Calculated properties

Calculations on Li2ZrP2 (P-3m1, no. 164) with DFT (PBEsol) yield a volume of 16.5 Å³ per atom.